First-principles data

Crystal; Space group; Case; Theory; Remark; Result; experiment
AlB3N4; Pmm2; under an applied pressure of 4.5 GPa; TPSS; -; calculated E_gap 2.28 eV; -
HfTiO4; P-4m2; on the lattice of HfZrO4; PBE; -; calculated E_gap 2.02 eV; HfTiO4 (orthorhombic, Pbcn): optical gap 3.42 eV (film, annealed, indirect allowed transition, XPS Hf:Ti 0.38:0.62, optical absorption)
Mg2GeZnO4; P4mm; -; PBEsol; -; V/N 11.2 Å3/atom; -
Fe3Co2Ni3; P-4m2; -; PBEsol; -; "DOS within ~0.2 eV of E_F 0.768 states/eV per atom; spin polarization around the Fermi energy -47.76 %; largest local magnetic moment (spin contribution) 2.586 Bohr magnetons"; -
HfWO5; I4mm; under an applied pressure of 8 GPa; HSE06@PBE; -; calculated lowest direct bandgap 3.460 eV; -
bronze-phase TiO2; -; -1.5% (001) biaxial strain; GFN1-xTB (tight binding); doubtful; hole conductivity effective mass (directional harmonic mean) 2.798 mₑ; unstrained TiO2 (anatase, I41/amd): hole mass 0.8 m_e (298 K)
BiSbTe2; P3m1; -; PBE+D3(BJ); doubtful: the gap is so narrow that the bands may be crossed or inverted; calculated E_gap 0.04 eV; -
MnFeCo2; Imm2; -; LDA; -; "DOS within ~0.2 eV of E_F 0.769 states/eV per atom; average electron speed at the Fermi level 3.298 10⁵ m/s; spin polarization around the Fermi energy 1.43 %; largest local magnetic moment (spin contribution) 2.995 Bohr magnetons"; -
PbSrZrSnO6; P4/mmm; -; revPBE; doubtful: it includes the strain energy of another functional's geometry; formation energy per atom -2.14 eV atom⁻¹; -
MnB2; P6/mmm; +6.75% shear strain between [11-20] and [0001]; PBE; not the ground state; magnetization M 0.60 μ_B/atom; unstrained MnB2 (AlB2 type, P6/mmm): saturation moment per atom 0.0633 μB
Ti2N2O; Cmc21; -; RPBE; doubtful; hole conductivity effective mass (directional harmonic mean) 1.859 mₑ; -
ordered Ga1.5Al0.5O3; R3; +0.8% (0001) biaxial strain; r2SCAN; -; V/N 9.4 Å3/atom; -
GeS; R3m; -3% biaxial strain in the (0001) plane; LDA; without LO-TO splitting; highest optical phonon frequency at Γ 160 cm-1; -
2H-SnS2; P-3m1; -; MS2; -; calculated E_gap 1.59 eV; band gap 2.28 eV (single crystal, p-type, halogen-free vapor transport, 5% excess sulfur)
Cs3Ni2F7; I4/mmm; -; PBE+U; -; magnetization M 0.00 μ_B/atom; -
BiVO2Se2; Cmmm; with the lattice vectors of BiTaO2Se2; optB88-vdW; -; "DOS within ~0.2 eV of E_F 0.710 states/eV per atom; spin polarization around the Fermi energy 37.08 %; largest local magnetic moment (spin contribution) 0.790 Bohr magnetons"; -